Formula & Case & Functional & Remark & Result \\
\hline
N vacancy near the interface of SiO2 on Si3N4 (model 2) & 1.2 Å deep in the a-Si$_3$N$_4$ layer measured from interface 2, bonded to 3 Si & HSE06 hybrid DFT & one site in one model; a metastable level; the defect moves or rebonds away from this site; this method missed its lab check & (+1/0) charge transition level above the VBM of amorphous Si$_3$N$_4$ 2.92 eV; E$_C$ − E$_t$ (+1/0, a-Si$_3$N$_4$) 1.52 eV; (+1/0) charge transition level above the VBM of amorphous SiO$_2$ 5.54 eV; E$_C$ − E$_t$ (+1/0, a-SiO$_2$) 1.93 eV \\
Ga vacancy near the Si$_3$N$_4$ interface on both polar faces of Al$_{0.25}$Ga$_{0.75}$N & Al$_{0.25}$Ga$_{0.75}$N side of interface 1 (metal face (0001), against Si$_3$N$_4$), 3.2 Å deep, coordinated by 4 N & HSE06 hybrid DFT & one site in one model; the defect moves or rebonds away from this site; this method missed its lab check & (+3/0) charge transition level above the VBM of amorphous Si$_3$N$_4$ 0.20 eV; E$_C$ − E$_t$ (+3/0, a-Si$_3$N$_4$) 4.24 eV \\